With PBEsol+U+D3(BJ), we obtain for a (11-20) slab of GdPtP (~10 Å thick, outermost Gd replaced by La) a net spin moment of 1.42 μB/atom.
Calculations on MnCoGa [I4mm, No. 107] with DFT (PBEsol) yield a net spin moment of 1.40 μB/atom.
With HISS, we obtain for the MgLa2MnO6 (11-20) surface [R-3, No. 148] (t_film = 11.0 Å) a net spin moment of 0.30 μB/atom.
With WC, we obtain for the Fe3Pt2 (101) surface [I4/mmm, No. 139] (t_film = 7.9 Å) a net spin moment of 1.97 μB/atom.
With r2SCANh, we obtain for Zn3NiO4 [Cmmm, No. 65] (remark: not the ground state) a net spin moment of 0.25 μB/atom.
With vdW-DF-C09, we obtain for the MnAu4Ag (101) surface [P4/mmm, No. 123] (t_film = 9.4 Å) (remark: not the ground state) a net spin moment of 0.71 μB/atom.
With DFT (PBEsol), we obtain for the CoNi2Cu5 (11-20) surface [R3m, No. 160] (t_film = 5.0 Å) a net spin moment of 0.33 μB/atom.
With BEEF-vdW, we obtain for the (110) surface of CoNiZnGe [F-43m] (4.0 Å film) a net spin moment of 0.18 μB/atom.